Calculations on FeCo7 intermetallic (No. 225) with WC yield a DOS near E_F (about ±0.2 eV) of 1.058 states/eV per atom, a spin polarization near E_F of -66.62 %, a largest local magnetic moment (spin contribution) of 2.489 Bohr magnetons, a MAE (positive for easy axis) of 0.000 meV/atom, a MCA energy density (+ easy axis, − easy plane) of 0.000 MJ/m³ and an orbital contribution to the magnetic moment of the most magnetic element of 0.064 Bohr magnetons.
Calculations on the hafnium cobalt boride Hf2Co6B (No. 225) (-0.75% isotropic strain within the (001) plane) with PBEsol yield a DOS near E_F (about ±0.2 eV) of 0.820 states/eV per atom, a spin polarization near E_F of 5.90 %, a largest local magnetic moment (spin contribution) of 0.338 Bohr magnetons, a strain energy E_s of 1.522 meV/atom and a mean in-plane stress (negative in compression) of -2.736 GPa.
With AM05, we obtain for ordered AsSbSe1.5Te1.5 (No. 44) a DOS near E_F (about ±0.2 eV) of 0.529 states/eV per atom.
With PBEsol, we obtain for LaRu2GeSi (No. 107) (+1.5% isotropic strain within the (001) plane) a DOS near E_F (about ±0.2 eV) of 0.455 states/eV per atom, a strain energy E_s of 6.777 meV/atom and a mean in-plane stress (negative in compression) of 4.173 GPa.
Calculations on Ni4Rh5Cu intermetallic (No. 123) (using the Ni4Pt5Cu cell parameters) with PBEsol yield a DOS near E_F (about ±0.2 eV) of 1.714 states/eV per atom.
Calculations on the lead silicide Pb7Si (No. 115) with TM (remark: doubtful) yield a DOS near E_F (about ±0.2 eV) of 0.289 states/eV per atom.
With r2SCAN, we obtain for A15 Cr3Pt (No. 223) (under an applied pressure of 5 GPa) a DOS near E_F (about ±0.2 eV) of 1.371 states/eV per atom.
With PBEsol, we obtain for Sn4B2TeSe (P-6m2) (on the lattice of Sn4C2TeSe) a DOS near E_F (about ±0.2 eV) of 0.324 states/eV per atom.